DFT results

When CdCu<sub>2</sub>GeSe<sub>3</sub>S (Cm) is calculated with r2SCAN, the shear modulus is 26 GPa and the Young's modulus is 69 GPa.

When PdHoSb (Pnma) is calculated with r2SCAN, the shear modulus is 42 GPa and the Young's modulus is 110 GPa.